Simulation summary

Cl-for-Si substitution at the (101) twin interface in MnP-type NiSi, 1 solute atom per 1.01 nm² by DFT (PBEsol) (remark: not checked against measurements; the fracture surfaces are metastable) => Rice-Wang change in cleavage work per impurity atom (negative when embrittling), impurity at its minimum-energy site on either cleaved surface -3.24 eV
gas-phase reaction SiH3(NiPr2) + HF → SiH3F + HNiPr2 by ωB97M(2)//PBE0-D3(BJ) (remark: not checked against measurements; the barrier from the reactants' complex may be much higher) => apparent enthalpy barrier of the single step at 298 K, relative to infinitely separated reactants 8.4 kJ/mol
the reaction Al(N(CH3)2)Br* → AlBr* + N(CH3)2* on Al-terminated Al3Ta(110) by rev-vdW-DF2 => breaking Al-N bond distance at the TS 2.95 Å, magnitude of the TS imaginary frequency with the slab atoms held fixed 187 cm⁻¹, net atomic Bader charges summed over the adsorbate in the transition state -0.81 e, change in forward activation energy on including zero-point energy -0.04 eV
cristobalite-like GeSe2 (I-42d), interstitial B by DD-RSH-CAM (remark: a lower state may be missing; this method missed its lab check) => lowest thermodynamically stable charge state -1 e